First-principles data

crystal	symmetry	theory	result
intermetallic Ba2Au3ZnBi4	P-4m2	r2SCAN+rVV10	plasma frequency ω_p 3.52 eV; RMS Fermi velocity 7.57 ×10⁵ m/s; interconnect figure of merit ρλ 33.2 ×10⁻¹⁶ Ω m²; plasma frequency along the direction where it is lowest 1.35 eV; largest principal value of ω_p 4.20 eV; product of resistivity and electron mean free path along the most favourable axis 24.0 ×10⁻¹⁶ Ω m²
indium hafnium telluride (InHf4Te8)	R-3m	r2SCAN+rVV10	ratio of absorption cross-section to particle volume for a small sphere suspended in water at wavelengths of 400 to 700 nm 17 μm²/μm³; ratio of absorption cross-section to particle volume for a small sphere suspended in water at wavelengths of 700 to 1350 nm 4.1 μm²/μm³
intermetallic Ca2PdAl7	P-4m2	r²SCAN	ρλ along the worst axis 59.0 ×10⁻¹⁶ Ω m²
intermetallic TaAgZn2	P4/mmm	r²SCAN	CIELAB lightness 76; a* (CIELAB colour) 2; CIELAB b* 8; CIELAB chroma C* 8